Computed values

the P42/mnm phase of SnO2 containing 1.7×10²¹ arsenic atoms per cm³ in place of 6.25% of its tin atoms (periodic array of neutral dopants, at the undoped r2SCAN lattice, no spin-orbit coupling) was studied in HSE06 on r2SCAN geometries (remark: not checked against measurements), where its spectral weight kept by the unfolded band (at the Fermi surface) equals 60 %, its share of the band on As (at the Fermi surface) equals 19 % and its share of the band on the replaced atom before doping (at the Fermi surface) equals 3.3 %.

Within r2SCAN ΔSCF on r2SCAN+rVV10 geometries, a Br atom (in Br3Ti; bonded to Ti, and to Ru of the surface; one of 3 alike) of reacted TiBr4 (split into Br3Ti (on Al and Ru) and Br (on Ru)) on clean RuAl(110) surface (coverage 1.00 per nm²) (remark: its lab check passed, but had no case like this; other products may be lower) is found to have a core-level Br 3d5/2 binding energy (from the Fermi level, calibrated to one measured line) of 69.10 eV.

The H–H complex (H_i–H_i) in monoclinic Ga2O3 (charge 0) was studied in r2SCAN, where its Bader charge of Ga (one atom 2.9 Å from the defect's centre) equals 1.91 e, its Bader charge of Ga (one atom 3.2 Å from the defect's centre) equals 1.99 e, its Bader charge of O (one atom 3.2 Å from the defect's centre) equals -1.31 e, its Bader charge of Ga (one atom 4.3 Å from the defect's centre) equals 2.00 e and its Bader charge of O (mean over 2 atoms 4.4 Å from the defect's centre) equals -1.30 e.

A suspended (001)-oriented film, 1.07 nm in thickness, of TiSi2 in Fddd, orthorhombic (with a the shortest axis and c the longest, 5 atomic layers, with 5.1 N atoms/nm² adsorbed in an ordered layer on the top face) was studied in RPBE on rescaled r2SCAN geometries (remark: this method missed its lab check on elements' work functions), where its work function (mean of the top and bottom faces) equals 3.90 eV.